PBEsol on rescaled r2SCAN geometries predicts that P trapped at a vacancy in Rh in Fm-3m (vacancies in equilibrium, under 1 bar of P2, if no compound forms) (remark: not checked against measurements; it has a very soft mode at the vacancy, so its vibrations are rough; beyond the dilute limit, so only a formal value) has a common logarithm of the equilibrium P-to-host atom ratio in solid solution at 100 °C of 18.0, a common logarithm of the equilibrium P-to-host atom ratio in solid solution at 400 °C of 9.0 and a common logarithm of the equilibrium P-to-host atom ratio in solid solution at 800 °C of 4.8.